{"formula": "CoPt9Sn2", "sg": "P4/mmm, no. 123", "case": "point defect Pt_Sn (q = 0), 24-atom cell", "xc": "DFT (PBEsol)", "remark": "not the ground state", "near-Fermi-level density of states (DOS, window half-width ≈ 0.4 eV) [states/eV per atom]": 1.004, "spin polarization near the Fermi level [%]": -17.14, "maximum site-projected spin moment [Bohr magnetons]": 2.182}
{"formula": "Hf2AgCu", "sg": "P4mm", "case": "(110) surface, 11.7 Å film", "xc": "HSE06 hybrid DFT", "near-Fermi-level density of states (DOS, window half-width ≈ 0.2 eV) [states/eV per atom]": 0.474}